DFT results

With transition-state theory on optB88-vdW//r2SCAN+rVV10, we obtain for bis(cyclopentadienyl)cobalt adsorbed on a full inhibitor layer of aniline (bound by aniline → C6H6N* + ½ H2; 1.9 per nm²) on bare ruthenium(0001) (slab cell with a surface area of 1.57 nm²) (remark: not checked against measurements; with estimated vibrations) a molecular desorption activation energy from the local Arrhenius slope at 250 °C of 1.02 eV, a log10 of the first-order rate constant for molecular desorption in s⁻¹ at 150 °C of 4.3, a log10 of the first-order rate constant for molecular desorption in s⁻¹ at 250 °C of 6.7 and a log10 of the first-order rate constant for molecular desorption in s⁻¹ at 350 °C of 8.2.